First-principles data

[CHGNet 0.3.0 (machine-learned potential)] VNbO4 [#113], (100) slab, slab thickness = 4.7 Å: surface energy σ = 0.66 J/m²
[PBE] GaAl4As5 [#160], (11-20) slab, slab thickness = 8.1 Å: surface energy σ = 0.66 J/m²
[PET-OMat-S (machine-learned potential)] Zn2SSe [#160], (11-20) slab, slab thickness = 5.9 Å: surface energy σ = 0.37 J/m²
[PBE] Cd3HgZnTe5 [#8], (010) slab, slab thickness = 4.5 Å (remark: doubtful: it includes the strain energy of another functional's geometry): surface energy σ = 0.21 J/m²
[MACE-MPA-0 (machine-learned potential)] scheelite-type calcium selenate, (001) slab, slab thickness = 8.7 Å: surface energy σ = 0.34 J/m²
[PBEsol] PtPdSe4 [#14], (010) slab, slab thickness = 5.8 Å: surface energy σ = 0.82 J/m²
[PBEsol] CdHg2Te3 [#156], (11-20) slab, slab thickness = 4.6 Å: surface energy σ = 0.17 J/m²
[PBEsol] HZO (HfZrO4) [#11], (010) slab, slab thickness = 7.1 Å: surface energy σ = 1.14 J/m²
[LDA] 4H hexagonal elemental silver, (0001) slab, slab thickness = 12.1 Å (remark: doubtful: it includes the strain energy of another functional's geometry): surface energy σ = 1.14 J/m² [observed: Ag (Fm-3m): mean surface energy 1.1 J/m² (solid-vapour, at the melting point)]
[LDA] Sc2AlAs3 [#71], (001) slab, slab thickness = 5.7 Å (remark: doubtful: it includes the strain energy of another functional's geometry): surface energy σ = 1.57 J/m²
[EAM (force field)] NiCu2Al4 [#160], (11-20) slab, slab thickness = 6.9 Å: surface energy σ = 1.26 J/m²
[PET-OMat-S (machine-learned potential)] Co2PtCu [#47], (110) slab, slab thickness = 4.2 Å: surface energy σ = 1.64 J/m²
[PBE] CdZn2O3 [#156], (11-20) slab, slab thickness = 8.4 Å: surface energy σ = 0.65 J/m²
[WC] ZnAl [#166], (11-20) slab, slab thickness = 5.7 Å (remark: doubtful: it includes the strain energy of another functional's geometry): surface energy σ = 1.16 J/m²
[PBE] Ga2AlPAs2 [#156], (11-20) slab, slab thickness = 10.0 Å: surface energy σ = 0.65 J/m²
[PET-OMat-S (machine-learned potential)] GaAlP2 [#160], (11-20) slab, slab thickness = 11.6 Å: surface energy σ = 0.82 J/m²
[vdW-DF-cx] Ti2SeS [#187], (11-20) slab, slab thickness = 8.2 Å (remark: doubtful: it includes the strain energy of another functional's geometry): surface energy σ = 1.50 J/m²
[r2SCAN] δ-WN [P-6m2], (11-20) surface, 11.5 Å film (remark: doubtful: it includes the strain energy of another functional's geometry): surface energy σ = 1.85 J/m²
[PET-MAD-S 1.6 (machine-learned potential)] PtCu2 [#12], (100) slab, slab thickness = 11.9 Å: surface energy σ = 2.03 J/m²
[r2SCAN] wurtzite InP [P63mc], (11-20) surface, 6.2 Å film: surface energy σ = 0.70 J/m² [observed: InP (F-43m): surface energy 0.86 J/m² ((110) face, fracture surface energy)]
[WC] gold (Au) [#225], (111) slab, slab thickness = 16.5 Å (remark: doubtful: it includes the strain energy of another functional's geometry): surface energy σ = 0.95 J/m² [observed: Au (Fm-3m): mean surface energy 1.41 J/m² (at melting point, in vacuum, zero creep)]
[PBEsol] D023 zirconium trialuminide, (100) slab, slab thickness = 10.0 Å: surface energy σ = 1.86 J/m²
[PBEsol] MgPb [#12], (100) slab, slab thickness = 21.9 Å: surface energy σ = 0.42 J/m²
[rigid-ion Morse (force field)] Cu2O [Pn-3m], (111) surface, 4.8 Å film: surface energy σ = 0.72 J/m²
[r2SCAN] TaAsP [#12], (100) slab, slab thickness = 15.9 Å (remark: doubtful: it includes the strain energy of another functional's geometry): surface energy σ = 1.70 J/m²
[PBE] B20 cobalt monogermanide [#198], (001) slab, slab thickness = 13.9 Å: surface energy σ = 1.30 J/m²
[PBE] PtSn4 [#68], (001) slab, slab thickness = 9.6 Å (remark: doubtful: it includes the strain energy of another functional's geometry): surface energy σ = 0.69 J/m²
[RPBE] PdNiGe [#129], (100) slab, slab thickness = 9.1 Å (remark: doubtful: it includes the strain energy of another functional's geometry): surface energy σ = 1.37 J/m²
[MACE-MPA-0 (machine-learned potential)] ThTi2O6 [C2/m], (010) surface, 7.6 Å film: surface energy σ = 0.73 J/m²
[rev-vdW-DF2] Ti2SiGe3 [#5], (100) slab, slab thickness = 4.3 Å (remark: doubtful: it includes the strain energy of another functional's geometry): surface energy σ = 1.34 J/m²
[PBE] VTaO4 [#65], (100) slab, slab thickness = 6.6 Å: surface energy σ = 0.77 J/m²
[PET-OMAD-S (machine-learned potential)] HfTi2Si3C6 [#8], (010) slab, slab thickness = 9.7 Å: surface energy σ = 1.86 J/m²